Formula & Symmetry & Method & Magnetic moment [μB per atom] \\
\hline
Nb$_{2}$Se$_{3}$S$_{3}$ & Pm & PBE & 0.00 \\
La2Th & Immm & r2SCAN & 0.00 \\
Sr2ICl3 & Pn-3m & r²SCAN+rVV10 & 0.00 \\
Zn$_{4}$Sb$_{2}$S$_{7}$ & Imm2 & r²SCAN+rVV10 & 0.00 \\
ScZrTc4 & F-43m & r2SCAN & 0.00 \\
TlLuW2O8 & P-3m1 & r2SCAN & 0.00 \\
NiYAsO & P4/nmm & r2SCAN & 0.00 \\
HgNb$_{3}$Ti & I4mm & r²SCAN+rVV10 & 0.00 \\
Pb$_{3}$Cs$_{2}$ & R$\bar{3}$ & r²SCAN+rVV10 & 0.00 \\
Sr2Pd & R-3m & r2SCAN & 0.00 \\
Sr$_{3}$GeN & Pm$\bar{3}$m & r2SCAN & 0.10 \\
Na4In2H & Cmmm & r2SCAN & 0.00 \\
CsCl-type TlCl & - & r2SCAN & 0.00 \\
Y$_{4}$CaAs$_{4}$ & I4/mmm & r2SCAN & 0.00 \\
GeTe & P6$_{3}$mc & r2SCAN & 0.00 \\
LaCl$_{9}$ & P3 & r²SCAN+rVV10 & 0.00 \\